Computed values

With PBEsol, we obtain for Ag2SrAs2 (100) [P4/nmm] (8.8 Å film) a work function of 4.1 eV.